Q: What does DFT-r2SCAN give for Mg2PO4Cl (Pna2_1)?
A: The hole mass (along b) is 20 m_e, the hole mass (along a) is 25 m_e and the hole mass (along c) is 25 m_e.

Task: estimate the r2SCAN+rVV10 result for C5H4O2N4 (P-1).
Answer: hole mass (at 20° from the normal to the ab plane) 2.6 m_e, hole mass (at 20° from the normal to the ac plane) 7.5 m_e and hole mass (at 20° from a) 12 m_e